orthorhombic CdSn2Se2Te (space group Imm2) by DFT (PBE) (remark: doubtful) -> density of states within about 0.2 eV of the Fermi level 0.080 states/eV per atom
TiTaSnTe6 (space group P3m1), at 4 GPa by PBE+D3(BJ) -> density of states within about 0.2 eV of the Fermi level 0.573 states/eV per atom
Pb2Pd3Al (space group R-3m) by AM05 -> density of states within about 0.2 eV of the Fermi level 0.521 states/eV per atom
orthorhombic ordered NiGe0.5Si0.5 (space group Pmc21) by DFT (PBE) -> density of states within about 0.2 eV of the Fermi level 0.306 states/eV per atom
tetragonal TaGe2 (tantalum digermanide) (space group I4/mmm), lattice fixed to that of MoGe2 by DFT (PBEsol) -> density of states within about 0.2 eV of the Fermi level 0.255 states/eV per atom, mean Fermi velocity 8.194 10⁵ m/s
monoclinic Nb3ZrCN3 (space group Pm), biaxially strained by -2.4% in the (001) plane by r2SCAN meta-GGA -> density of states within about 0.2 eV of the Fermi level 0.324 states/eV per atom
monoclinic ordered As2S1.5Te1.5 (space group C2/m), lattice fixed to that of Sb4S3Te3 by PBE+D3(BJ) (remark: doubtful) -> density of states within about 0.2 eV of the Fermi level 0.118 states/eV per atom
monoclinic PtPd3Si4 (space group Pm), biaxially strained by +1.2% in the (010) plane by AM05 -> density of states within about 0.2 eV of the Fermi level 0.264 states/eV per atom
hexagonal ordered MnSe0.5Te0.5 (space group P-6m2) by DFT (PBE) (remark: doubtful) -> density of states within about 0.2 eV of the Fermi level 0.089 states/eV per atom
cubic Sc3SnC (space group Pm-3m) by r2SCAN meta-GGA -> density of states within about 0.2 eV of the Fermi level 0.479 states/eV per atom, shear modulus (Hill average) 87.22 GPa, Young's modulus (Hill average) 205.7 GPa, elastic constant C11 233.6 GPa, elastic constant C12 43.62 GPa, elastic constant C44 82.40 GPa
In2PSb (space group R3m), +1.6% biaxial strain in the (11-20) plane by DFT (PBEsol) -> density of states within about 0.2 eV of the Fermi level 0.059 states/eV per atom, energy relative to the unstrained cell 4.549 meV/atom, mean in-plane stress, positive in tension 1.514 GPa
hexagonal CoPd (space group P-6m2), under uniaxial strain of -0.75% in the [0001] direction by DFT (PBEsol) -> density of states within about 0.2 eV of the Fermi level 1.021 states/eV per atom, mean Fermi velocity 3.329 10⁵ m/s, spin polarisation near the Fermi level -73.52 %, largest spin moment on one atom 1.917 μB, energy relative to the unstrained cell 0.703 meV/atom, uniaxial stress, positive in tension -2.380 GPa [experimental value: unstrained CoPd (phase not stated): ordered moment 2 μB (for Co, neutron diffraction)]